ordered W₀.₅Mo₀.₅ (010) surface (space group Cmmm, orthorhombic), 18.0 Å film by optB88-vdW (remark: doubtful: it includes the strain energy of another functional's geometry) → surface energy per unit area 3.20 J m⁻²
RhAl3 (space group P4/mmm), (110) surface, 4.0 Å film by PBE → surface energy per unit area 1.44 J m⁻²
vanadium cobalt silicide VCoSi (space group F-43m, cubic), (110) face, 5.7 Å film by r2SCAN → surface energy per unit area 2.95 J m⁻²
gamma-CuTi-type ZrAg (100) surface, 8.6 Å film by PBEsol → surface energy per unit area 1.85 J m⁻²
magnesium tin oxide MgSnO₂ (space group P2₁/m, monoclinic), (010) face, 3.6 Å film by PBEsol → surface energy per unit area 0.78 J m⁻²
PdPtTe2 (space group P21/m), (010) surface, 8.0 Å film by PBEsol → surface energy per unit area 0.72 J m⁻²
TaMo₅ intermetallic (space group Cmmm, orthorhombic), (010) face, 13.5 Å film by PW91 (remark: doubtful: it includes the strain energy of another functional's geometry) → surface energy per unit area 2.88 J m⁻²
PtSeTe (11-20) surface (space group P3m1, trigonal), 7.8 Å film by PBE (remark: doubtful: it includes the strain energy of another functional's geometry) → surface energy per unit area 0.82 J m⁻²
ruthenium cobalt nickel germanide RuCoNiGe₆ (space group Imm2, orthorhombic), (110) face, 9.8 Å film by PBEsol → surface energy per unit area 1.02 J m⁻²
aluminum nitride (11-20) surface, 6.3 Å film by PBE → surface energy per unit area 2.20 J m⁻²
CdZn₄Se₃Te₂ (11-20) surface (space group R3m, rhombohedral), 8.3 Å film by PBEsol → surface energy per unit area 0.25 J m⁻²
lithium tin nitride Li₂SnN₂ (space group P-3m1, trigonal), (10-11) face, 10.1 Å film by PBE → surface energy per unit area 0.72 J m⁻²
platinum nickel germanide PtNiGe₂ (space group Pmc2₁, orthorhombic), (010) face, 12.1 Å film by r2SCAN+rVV10 (remark: doubtful: it includes the strain energy of another functional's geometry) → surface energy per unit area 2.04 J m⁻²
strontium zirconium titanium oxide Sr₂ZrTiO₆ (space group I4/m, tetragonal), (100) face, 8.5 Å film by PBEsol (remark: doubtful: it includes the strain energy of another functional's geometry) → surface energy per unit area 1.25 J m⁻²
zinc tin nitride (11-20) surface (space group P-6m2, hexagonal), 7.3 Å film by MACE-MPA-0 (machine-learned potential) → surface energy per unit area 1.01 J m⁻²
PdNi3 (space group Pmmm), (110) surface, 8.3 Å film by r2SCAN (remark: doubtful: it includes the strain energy of another functional's geometry) → surface energy per unit area 1.78 J m⁻²
cobalt nickel silicide CoNiSi₄ (space group P4/mmm, tetragonal), (101) face, 6.2 Å film by LDA → surface energy per unit area 1.60 J m⁻²
Ga3AlN4 (space group Cm), (010) surface, 6.4 Å film by WC (remark: doubtful: it includes the strain energy of another functional's geometry) → surface energy per unit area 2.02 J m⁻²
Cd4S3Se (space group Cm), (010) surface, 6.4 Å film by PBE+D3 → surface energy per unit area 0.56 J m⁻²
scandium indium aluminum nitride Sc₃InAlN₅ (space group I4mm, tetragonal), (110) face, 4.5 Å film by PBE (remark: doubtful: it includes the strain energy of another functional's geometry) → surface energy per unit area 0.99 J m⁻²
HfTiGe₂Si₂ (100) surface (space group C2, monoclinic), 4.4 Å film by PBE (remark: doubtful: it includes the strain energy of another functional's geometry) → surface energy per unit area 1.28 J m⁻²
β-yttrium pyrosilicate (110) surface, 16.3 Å film by PBEsol (remark: doubtful: it includes the strain energy of another functional's geometry) → surface energy per unit area 1.05 J m⁻²
Zr3TiN2 (space group Amm2), (010) surface, 3.8 Å film by LDA (remark: doubtful: it includes the strain energy of another functional's geometry) → surface energy per unit area 2.44 J m⁻²
TaW intermetallic (space group Cmmm, orthorhombic), (010) face, 11.5 Å film by LDA (remark: doubtful: it includes the strain energy of another functional's geometry) → surface energy per unit area 3.11 J m⁻²